Computed values

Crystal, Symmetry, Theory, net magnetic moment μ [μ_B/atom]
NaGaBr3, "R-3, no. 148", DFT-r2SCAN, 0.00
Sb2O3, "Pnma, no. 62", r2SCAN+rVV10, 0.00